Simulation summary

Compound	Space group	System	Theory	Remark	Result
ScZn2Ge	P4/mmm	-	PET-MAD-S 1.6 (machine-learned potential)	-	K0 87 GPa
Mg2Ga2Se5	P-3m1	-	r2SCAN+D3(BJ)	-	lowest ω_opt(Γ) (< 0 if imaginary) 28.05 cm^-1; κl,avg (300 K) 5.793 W/m·K; κL (⊥ c, 300 K) 8.159 W/m·K; c-axis phonon thermal conductivity κph at T = 300 K 1.062 W/m·K; direction-averaged lattice contribution to the thermal conductivity at 300 K with every element isotopically pure 5.949 W/m·K
TaCuCo4	F-43m	-	PET-OMat-S (machine-learned potential)	-	G_VRH 78.50 GPa; Hill-averaged Young's modulus 207.1 GPa; elastic stiffness c11 281.6 GPa; elastic stiffness c12 145.4 GPa; elastic stiffness c44 86.32 GPa; Voigt-Reuss-Hill Poisson ratio ν_VRH 0.319
ScCoFeGe2	I-4m2	-	MACE-MPA-0 (machine-learned potential)	-	elastic stiffness c44 57.09 GPa; Voigt-Reuss-Hill Poisson ratio ν_VRH 0.332; isotropic aggregate VP 5.284 km/s; transverse elastic wave velocity in the polycrystal 2.649 km/s; Debye temperature from elastic constants 359.7 K
AsFCl2	Cm	pressure: 6 GPa	rVV10	-	lowest ω_opt(Γ) (< 0 if imaginary) 93.46 cm^-1
Ga2Al3As5	Cm	-1.6% uniaxial strain parallel to [100]	SevenNet-0 (machine-learned potential)	-	E_strained − E_unstrained 1.770 meV per atom; σ (uniaxial, tension positive) -1.495 GPa
BaCa2LaIr	P4/mmm	-	MS-B86bl	-	density of states N(E) averaged over approximately EF ± 0.2 eV 0.781 states/eV per atom
SnGe8C3	Pmm2	-	PET-MAD-S 1.6 (machine-learned potential)	-	lowest ω_opt(Γ) (< 0 if imaginary) -593.5 cm^-1
KLiCu2Br4	I222	-0.5% uniaxial strain parallel to [010]	r²SCAN	-	computed Eg^dir 3.027 eV
NiCu4	I4/m	biaxially strained by +2.4% in the (001) plane, cell otherwise fixed	AM05	-	density of states N(E) averaged over approximately EF ± 0.2 eV 0.443 states/eV per atom; E_strained − E_unstrained 13.81 meV per atom; mean biaxial stress (tension positive) 7.817 GPa
Ca2MnO3	Immm	-	LDA	doubtful: it includes the strain energy of another functional's geometry	enthalpy of formation -2.9 eV/atom
AuNCO	Cmcm	-	r²SCAN	-	lowest ω_opt(Γ) (< 0 if imaginary) 24.34 cm^-1; mean electronic dielectric constant ε∞ 5.036; polarization-averaged long-wavelength refractive index 2.244